Computed values

Calculations on Y3Au4Ge2Si2 (space group Immm) with r²SCAN yield a smallest germanium–germanium separation d_min of 2.58 Å, a NN Au–Ge separation of 2.59 Å, a NN Au–Si separation of 2.63 Å, a NN Y–Au separation of 3.05 Å and a NN Y–Ge separation of 3.06 Å.

With r²SCAN, we obtain for monoclinic Na2LaNpO6 (space group P2_1/c) a r2SCAN E_g w/o SOC of 1.41 eV.

With r²SCAN, we obtain for tetragonal Y5Mg4Ag (space group P4/mmm) an average net Bader charge per Y atom of 1.12 e, an average net Bader charge per Mg atom of -0.91 e and an average net Bader charge per Ag atom of -1.93 e.

With r2SCAN+rVV10, we obtain for orthorhombic Sr4P (space group Fdd2) a plasma energy of 0.46 eV, an rms band velocity at the Fermi level of 2.04 ×10⁵ m/s, a ρ_0 × λ of 574 ×10⁻¹⁶ Ω m², an ω_p,min of 0.44 eV, a max. plasma freq. of 0.48 eV and an electrical resistivity times electron mean free path (ρ·λ) for transport along the best axis of 475 ×10⁻¹⁶ Ω m².

Calculations on monoclinic La8CuSn2 (space group C2/m) with r²SCAN yield an unscreened free-electron (Drude) plasma energy of 1.88 eV, a lowest bare plasma energy over all polarisations of 1.53 eV, a lowest-energy plasmon of 11.52 eV, a plasmonic quality factor −ε_1/ε_2 at 633 nm of 0.23, a solar-weighted absorptance of an optically thick sample of 39 % and a luminous transmittance of a 10 nm thick film of 24 %.

Calculations on tetragonal Ni9GaSb2 (space group P4/mmm) with r²SCAN yield a NN Ni–Ga separation of 2.50 Å, a smallest nickel–nickel separation d_min of 2.50 Å and a NN Ni–Sb separation of 2.58 Å.

With HSE, we obtain for monoclinic Mg3Zn3As4 (space group Cm) a computed band-gap energy of 1.01 eV.

Calculations on hexagonal LaYSc6 (space group P-6m2) with r²SCAN yield an elastic stiffness constant C11 of 82.8 GPa, an elastic stiffness constant C12 of 33.1 GPa, an elastic stiffness constant C13 of 23.1 GPa, an elastic stiffness constant C33 of 97.6 GPa and an elastic stiffness constant C44 of 27.0 GPa.

Calculations on monoclinic HgCdTe2 (space group Cm) with r2SCAN+rVV10 yield a bulk modulus B_0 of 43 GPa.

With r²SCAN, we obtain for BaTe4O9 (space group C2/c) an energy above hull (E_hull) of 0.0 meV/atom, an E_coh of 4.07 eV atom⁻¹, a density of 5.48 g cm⁻³ and a formation energy per atom including spin-orbit coupling of -1.439 eV atom⁻¹.

Calculations on orthorhombic Zr2Ni2Si3 (space group Cmcm) with r²SCAN yield an absorption cross section per unit volume of a small sphere in water from 400 to 700 nm of 13 μm²/μm³ and an absorption cross section per unit volume of a small sphere in water from 700 to 1350 nm of 4.4 μm²/μm³.

Calculations on NiAs-type MoN (space group P6_3/mmc) with r²SCAN yield an interband ε_2 at 0.5 eV of 76, an interband ε_2 at 0.75 eV of 34, an interband ε_2 at 1 eV of 21, an interband ε_2 at 1.25 eV of 14, an interband ε_2 at 1.5 eV of 8.0 and an interband ε_2 at 2 eV of 13.

Calculations on AlNbO4 (space group F-43m) with r²SCAN yield a r2SCAN E_g w/o SOC of 5.47 eV.

Calculations on Ta3Mo (space group P21/m) with r²SCAN yield a formation enthalpy of -0.11 eV atom⁻¹.

With r²SCAN, we obtain for orthorhombic TmFe4Ge2 (space group Pnnm) an average net Bader charge per Tm atom of 1.60 e, an average net Bader charge per Fe atom of 0.03 e and an average net Bader charge per Ge atom of -0.86 e.

With r²SCAN, we obtain for cubic ScMgIrZn (space group F-43m) a plasma energy of 5.87 eV, an rms band velocity at the Fermi level of 6.43 ×10⁵ m/s and a ρ_0 × λ of 9.39 ×10⁻¹⁶ Ω m².

With HSE, we obtain for monoclinic C12H8CaN2O6 (space group P2_1/c) a computed direct gap E_g^dir of 3.87 eV and a bandgap calculated with spin–orbit coupling (SOC) of 3.87 eV.

Calculations on orthorhombic CeBr3F (space group Pmma) with r2SCAN+rVV10 shifted to the HSE06 gap yield a refractive index extrapolated to infinite wavelength of 2.45, an electronic contribution to the dielectric constant of 6.00, a real part of the complex refractive index at 589 nm of 3.09, a double refraction at long wavelengths of 0.405, an optical anisotropy Δn (589 nm) of 1.120 and a direct optical absorption onset E_onset at 1 μm⁻¹ of 1.64 eV.

With r²SCAN, we obtain for triclinic La5MgRe3O16 (space group P-1) a Néel temperature of 15 K, a magnetic transition temperature (MFA) of 30 K, a T_CW of -29 K, an energy width of the spin-wave spectrum of 7.8 meV, a speed of the fastest magnons of 4.9 km s⁻¹ and a lowest spin-wave speed c_min of 0.88 km s⁻¹. Measurements on La5MgRe3O16 (P-1) find a Curie-Weiss temperature of -575 K (pillared perovskite).

With r²SCAN, we obtain for monoclinic Ba2CuRhO6 (space group C2/m) a 2p-projected electron count per O site in the occupied bands of 5.0 and a mean energy of the filled oxygen 2p states measured from the Fermi level of -2.82 eV.

With r²SCAN, we obtain for Ba2CaMg16 (space group R3m) a smallest magnesium–magnesium separation d_min of 3.06 Å, a NN Ca–Mg separation of 3.20 Å and a NN Ba–Mg separation of 3.57 Å.

With r2SCAN shifted to the HSE06 gap, we obtain for rhombohedral KPaN2 (space group R-3m) a refractive index for 589 nm light polarised normal to the c axis of 2.61 and a RI at 589 nm (along c) of 2.18.

Calculations on tetragonal Y2Mo3O12 (space group P-42_1m) with r2SCAN shifted to the HSE06 gap yield a direct optical absorption onset E_onset at 1 μm⁻¹ of 5.22 eV, a computed E_onset − E_g of 0.19 eV, a direct optical absorption onset E_onset at 10 μm⁻¹ of 5.57 eV, a direct optical absorption coefficient α at λ = 589 nm of 0.00 per μm and a maximum theoretical PV efficiency for a 0.5-micrometer-thick absorber (direct absorption only) of 0.0 %.

Calculations on Ir3Te2Se4 (space group C2/m) with r²SCAN yield an average net Bader charge per Ir atom of 0.00 e, an average net Bader charge per Te atom of 0.31 e and an average net Bader charge per Se atom of -0.16 e.

Calculations on monoclinic Cd4SiSe6 (space group Cc) with r2SCAN+rVV10 yield a NN Si–Se separation of 2.25 Å and a NN Cd–Se separation of 2.64 Å.

Calculations on Pt6InGe (space group P4/mmm) with r²SCAN yield a (ρλ)_max (worst transport axis) of 19.9 ×10⁻¹⁶ Ω m².

Calculations on orthorhombic WRhPd (space group Cmcm) with r²SCAN yield an average net Bader charge per W atom of 0.91 e, an average net Bader charge per Rh atom of -0.56 e and an average net Bader charge per Pd atom of -0.35 e.

With r²SCAN, we obtain for orthorhombic SrMgAl (space group Imma) an unscreened free-electron (Drude) plasma energy of 4.66 eV, a lowest bare plasma energy over all polarisations of 3.99 eV, a lowest-energy plasmon of 10.94 eV, a plasmonic quality factor −ε_1/ε_2 at 633 nm of 0.59, a solar-weighted absorptance of an optically thick sample of 33 % and a luminous transmittance of a 10 nm thick film of 34 %.

With r²SCAN, we obtain for Sr3H5At (space group Cmcm) a NN Sr–H separation of 2.41 Å and a NN H–At separation of 3.48 Å.

Calculations on hexagonal YTaN2 (space group P6_3/mmc) with r²SCAN yield a N-site V_zz of -1.37 ×10²¹ V/m², a nitrogen electric field gradient (EFG) asymmetry parameter of 0.00, a magnitude of the N quadrupole coupling constant of 0.679 MHz and a highest zero-field quadrupole resonance frequency of the N nuclei of 0.509 MHz.

With r²SCAN, we obtain for orthorhombic Sc3Ni2Si3 (space group Cmcm) a g(E_F) of 0.31 per eV per atom.

With HSE, we obtain for HfPtSi (space group Pnma) a computed band-gap energy of 0.00 eV.